Calculated properties

Q: What does r²SCAN+rVV10 give for melt-quenched amorphous Ta$_{0.55}$La$_{0.18}$Nb$_{0.16}$Hf$_{0.11}$O$_{2.26}$ (remark: a learned potential made the glass)?
A: The Cahill-Pohl lower limit to the thermal conductivity at room temperature is 0.75 W m⁻¹ K⁻¹, the high-temperature amorphous limit of thermal conductivity (Cahill–Pohl) is 0.81 W m⁻¹ K⁻¹, the compressional wave velocity is 4.10 km s⁻¹ and the shear-wave velocity V$_S$ is 2.15 km s⁻¹.

Task: estimate the r²SCAN+rVV10 result for amorphous Ge22Sb20Te48Se10 (remark: a learned potential made the glass).
Answer: dens. 5.494 g cm⁻³, tensile modulus 21.658 GPa, mean coordination number (MCN) 2.720, mean bond length ⟨d⟩ 2.732 angstrom and energy of formation -0.009 eV/atom